Calculated properties

At the HSE06 level, orthorhombic Mg2CdZnTeSe3 (Pmm2) shows an energy relative to the composition-weighted average of Mg2CdZnTe4 and Mg2CdZnSe4 in their Pmm2 forms of 7.411 meV per atom.
At the PBEsol+U level, Mg2CdZnTe2Se2 (Pmm2) shows an energy relative to the composition-weighted average of Mg2CdZnTe4 and Mg2CdZnSe4 in their Pmm2 forms of 19.21 meV per atom.